HSE06 on r2SCAN geometries gives an O atom (bonded to 1 In and 2 Ga; 3.00 Å from the defect) at interstitial H (charge -1; as H on metal; nearest metals Ga at 1.7 Å, In at 2.1 Å, Ga at 2.5 Å, Ga at 3.1 Å and Ga at 3.4 Å) in amorphous In-Ga oxide (In:Ga = 1:2) (remark: such values missed their lab check; a learned potential made the glass; usually not the lowest form at this charge) a quadrupole coupling C_Q of ¹⁷O of 4.27 MHz.

optB86b-vdW on r2SCAN geometries predicts that vacancy-mediated migration of hafnium in WSi₂ (tungsten disilicide) in I4/mmm (substituting for W, as a complex with a vacant W site) (remark: the same calculation in r2SCAN missed its lab check; may not be converged with the cell's size; an upper bound) has an activation energy of diffusion at a fixed vacancy concentration of 6.41 eV.

r²SCAN predicts that vacancy-mediated migration of magnesium in NbAl₃ (niobium trialuminide) in I4/mmm (substituting for Al, as a complex with a vacant Al site) has a Bader charge of Mg (in the lowest state) of 1.51 e, a magnetic moment of Mg (in the lowest state) of 0 μB, a relaxation volume (in the lowest state) of 2.0 Å³, a shortest Mg-Nb distance (in the lowest state) of 2.77 Å and a shortest Mg-Al distance (in the lowest state) of 2.86 Å.

r2SCAN-D4//ωB97X-D3(BJ) gives the gas-phase abstraction Sc(MeCp)3 + CH3 → Sc(cyclo[C(CH2)CHCHCHCH])(MeCp)2 + CH4 (remark: the same calculation in ωB97M-V missed its lab check on activation energies) an activation enthalpy at 298 K (from separated reactants, doublet path) of 19.9 kJ/mol.

r2SCAN+rVV10 predicts that rock salt Zn0.67Mg0.33O with S on 4.17% of the anion sites (fully relaxed, single Zn₃₂Mg₁₆O₄₆S₂ SQS) (remark: this method missed its lab check) has an energy relative to the wurtzite phase of 64.0 meV per formula unit.

PBEsol ΔSCF on r2SCAN+rVV10 geometries predicts that a surface Ta atom (bonded to 5 N, and to N of the adsorbate; 0.6 Å below the adsorbate-free surface's top heavy atom) beside intact adsorbed NH3 on distorted form of the adsorbate-free c-TaN(100) surface (θ = 0.65 nm⁻²) (remark: its lab check passed, but had no case like this; the thin slab distorts; the surface is metastable, as it has a lower form; the slab is probably too thin, so it may be 0.4 eV off) has a core-level Ta 4f7/2 binding-energy shift (relative to the substrate's own line) of -0.17 eV.

r2SCAN+rVV10 predicts that the etch step *Ga + *OH + HF(g) + HF(g) → *Ga-F + HF(g) + H2O(g) (HF turning OH into H2O, with a second HF as the proton's relay) on hydroxylated β-Ga₂O₃(010) with 5.8 terminal and 5.8 bridging OH per nm² (1.37 nm² surface cell) (remark: the saddle covers only a later part of the step) has a Ga-F distance at the transition state (a bond that the reaction forms) of 3.15 Å, a F-H distance at the transition state (a bond that the reaction forms) of 1.51 Å, a O-H distance at the transition state (a bond that the reaction forms) of 1.03 Å, a F-H distance at the transition state (a bond that the reaction breaks, shorter of two) of 0.97 Å, a F-H distance at the transition state (a bond that the reaction breaks, longer of two) of 1.52 Å and a O-Ga distance at the transition state (a bond that the reaction breaks) of 2.03 Å.

r2SCAN+rVV10//rev-vdW-DF2 predicts that SiCl2I2 adsorbed on Co/Si-terminated CoSi2(110) (remark: the same calculation in rev-vdW-DF2 missed its lab check) has an adsorption energy (negative if bound) of -1.07 eV and a formation energy (against HCl(g), SiH4(g), HI(g) and H2(g)) of -4.05 eV.

LAK on r2SCAN geometries gives a Zn atom (bonded to 4 O; 3.96 Å from the defect) at an O vacancy (charge +2; the missing O was bonded to 1 In and 3 Zn; nearest metals Zn at 2.0 Å, Zn at 2.2 Å, Zn at 2.5 Å, In at 2.6 Å and In at 3.3 Å) in amorphous oxide of In and Zn in the atomic ratio 1:5 (remark: such values missed their lab check; a learned potential made the glass) a quadrupole coupling C_Q of ⁶⁷Zn of -23.2 MHz.

r2SCAN+rVV10 predicts that the reaction SiH2(NEt2)2 → SiH2(NEt2)* + NEt2* (dissociative adsorption) on bare α-Al2O3(0001) (1.37 nm² supercell) (remark: this method missed its lab check on barriers; the saddle may be that of another motion) has an activation barrier (from the adsorbed state) of 1.54 eV, a transition-state energy (relative to the separated reactants) of -1.84 eV and a reverse barrier of 0.02 eV.

r²SCAN gives a Ga atom (bonded to 4 O; 3.52 Å from the defect) at an O vacancy holding one H (charge +1; as H on metal; the missing O was bonded to 2 Ga and 2 Zn; nearest metals Ga at 2.2 Å, Zn at 2.4 Å, Ga at 2.4 Å, Zn at 2.6 Å and Ga at 3.5 Å) in amorphous oxide of Ga and Zn in the atomic ratio 2:1 (remark: not checked against measurements; a learned potential made the glass; without the cell's charged background, about 0.2 eV higher per unit of positive charge; with the core hole its sign may differ) an initial-state Ga 1s binding-energy shift (relative to its element's mean in the defect-free film) of -0.05 eV and an initial-state Ga 1s binding-energy shift (relative to the same atom without the defect) of 0.12 eV.

r²SCAN predicts that the sulfur-phosphorus pair (S_P–P_In) in zinc blende indium(III) phosphide (charge +1, C3v symmetry, local vibrational mode: the highest of 6 found about its light atoms, 2-fold degenerate) (remark: further local modes may be missing) has a harmonic wavenumber of 387 cm-1 and a harmonic wavenumber (64-site cell, one k-point) of 387 cm-1.

rev-vdW-DF2 gives the transition state for F penetration into the Si-terminated TaSi₂(10-12) surface (10 F adatoms per cell (9.8 per nm²), the least tightly bound one between its lowest-energy adsorbed and absorbed (up to 2.15 Å deep) states, the rest staying on the surface) (remark: the layer reconstructs the surface, and other reconstructions may be lower; the saddle leads to a state with another adatom moved) a height of F above the clean surface's top atoms of -1.92 Å, a distance from F to the nearest Si of 1.77 Å, a distance from F to the nearest Ta of 2.05 Å, a distance from F to the nearest other F of the layer of 3.96 Å and a Bader charge of F of -0.94 e.

harmonic transition-state theory on optB88-vdW//rev-vdW-DF2 gives ZrI₄* + AlI₃* → AlI₄* + ZrI₃* on the Al-terminated (110) surface of D0₂₃ ZrAl₃ (remark: the same calculation in rev-vdW-DF2 missed its lab check on barriers; the path's real top is probably higher; only an estimate, as no saddle converged; further bonds break past the saddle) a log10 of the forward rate constant in s⁻¹ (200 °C, per site at unit coverages) of 0.0, a log10 of the forward rate constant in s⁻¹ (300 °C, per site at unit coverages) of 2.4, a log10 of the forward rate constant in s⁻¹ (400 °C, per site at unit coverages) of 4.2 and a log10 of the backward rate constant in s⁻¹ (300 °C, per site at unit coverages) of 13.1.

r²SCAN predicts that the recoil ejection of Cl from the surface of initially clean Cu(110) with 16.7 Cl atoms added per nm² (0.72 nm² slab at 0 K, Cl launched along the outward normal from 2.61 Å below the top atom, 2 bonds to substrate Cu) (remark: this method missed its lab check on differences between elements' cohesive energies) has a frozen-atom removal energy (to take neutral Cl far away with every atom frozen) of 4.48 eV.

r²SCAN predicts that an O atom (bonded to 3 In and 1 Zn; 3.02 Å from the defect) at interstitial H (charge -1; as a hydroxyl; nearest metals Zn at 2.5 Å, Zn at 2.5 Å, In at 2.6 Å, In at 2.9 Å and In at 3.1 Å) in amorphous oxide of In and Zn in the atomic ratio 1:1 (remark: not checked against measurements; a learned potential made the glass; it may ionize in a larger cell; metals trap two of the electrons, and in HSE06 such forms are almost never as stable as charge +1; includes a lasting rearrangement of the glass; without the cell's charged background, about 0.2 eV higher per unit of positive charge; with the core hole its sign may differ) has an initial-state O 1s binding-energy shift (relative to its element's mean in the defect-free film) of 0.47 eV and an initial-state O 1s binding-energy shift (relative to the same atom without the defect) of -0.06 eV.

r2SCAN+rVV10 gives Zn_1 on W(100) (remark: this method missed its lab check on barriers; the slab's magnetism may be an artefact) a hopping diffusion barrier in the easiest direction of 0.793 eV and a hopping diffusion barrier in the second easiest direction of 0.902 eV.

HSE06 on r2SCAN geometries gives an extra Ni atom in amorphous SiO2 of ordinary density, built by bond switching (charge +1, Fermi level at mid-gap, mean over cells' lowest sites) (remark: not checked against measurements; the glass is a bond-switching model) a solution energy (against a free Ni atom) of -2.14 eV.

r2SCAN+rVV10 gives the reaction Si-O + CH3OH → Si-OCH3 + H-O of one molecule with one Si-O bond in amorphous SiOCN with 11% H (modelled as Si40O40N18C10H14) (at one 1.63 Å bond picked for a low transition state, with the attacked Si bonded to 4 O, and the leaving O to 2 Si at an angle of 144° to the bond, in the product) (remark: the glass is a bond-switching model) a Bader charge of the attacked Si of 3.25 e, a Bader charge of the leaving O of -1.48 e, a Bader charge of the molecule's O of -1.38 e and a Bader charge of the transferred H of 0.66 e.

r2SCAN on HSE06 geometries gives the copper-germanium pair (Cuᵢ–Ge_Si) in α-quartz silicon dioxide in P3₂21 (charge +2, spin 1/2, about C1 symmetry, nucleus: O with 2 Si at 1.63 to 1.66 Å, 2.46 Å from the atom with the most spin) (remark: in a test radical the isotropic part was over 25% off the all-electron value) an isotropic ¹⁷O hyperfine coupling a of -13.0 MHz and an axial ¹⁷O hyperfine coupling b (A∥ = a + 2b) of -3.71 MHz.

RPBE//rev-vdW-DF2 gives the reaction H2O2* → OOH* + H* on Ir(111) precovered with 1.9 (MeCp) per nm² (1.61 nm² cell) (remark: an adsorbed state may be short-lived) a reverse activation barrier from the separately adsorbed products of 0.56 eV.

HSE06 on r2SCAN geometries predicts that an O atom (bonded to 3 In and 1 Ga; 3.82 Å from the defect) at an O vacancy holding two H (charge +2; as one H on metal and a hydroxyl; the missing O was bonded to 1 In and 2 Ga; nearest metals Ga at 2.0 Å, Ga at 2.1 Å, In at 2.4 Å, In at 3.0 Å and Ga at 3.7 Å) in amorphous oxide of In and Ga in the atomic ratio 2:1 (remark: such values missed their lab check; a learned potential made the glass) has a quadrupole coupling C_Q of ¹⁷O of -3.72 MHz.

harmonic transition-state theory on optB88-vdW//rev-vdW-DF2 gives the reaction Mo((CH3)3CN)2(N(CH3)2)2* → Mo((CH3)3CN)2(CH3NCH2)(N(CH3)2)* + H* on Si-terminated tetragonal MoSi2(112) precovered with 2.4 N(CH3)2 per nm² (surface cell area 1.65 nm²) (remark: the same calculation in rev-vdW-DF2 missed its lab check on clean surfaces' barriers; may be too fast, as any rise to the separated fragments isn't counted) a log10 of the forward rate constant in s⁻¹ (200 °C) of -6.0, a log10 of the forward rate constant in s⁻¹ (300 °C) of -3.0, a log10 of the forward rate constant in s⁻¹ (400 °C) of -0.8 and a log10 of the reaction probability per collision from the gas (300 °C, if the layer doesn't block it) of -6.1.

GGA-PBEsol predicts that the band of the antisymmetric Hf-O stretch of O bonded to three Hf and Mo (mixed with the Hf-F stretch of F bonded to Hf and Mo; one mode per cell) at the reacting site after the step MoF6 → MoF5* + F* on pristine m-HfO₂(-111) surface (cell area 1.3 nm²) (remark: such values missed their lab check in r2SCAN+rVV10; other bonds also changed, which the equation doesn't show; the product may have lower forms; less sure, as it couples to atoms that were held) has a harmonic wavenumber of 542 cm-1.